{"formula": "BaGeB2Se6", "sg": "P1", "xc": "r2SCAN", "B–Se nearest-neighbor distance [Å]": 2.05, "Ge–Se nearest-neighbor distance [Å]": 2.35, "Ba–Se nearest-neighbor distance [Å]": 3.44}